First-principles data

Task: estimate the r2SCAN result for a (1 0 0) slab of BeNa₂SiSe₄ [No. 5].
Answer: specific surface energy 0.33 J/m^2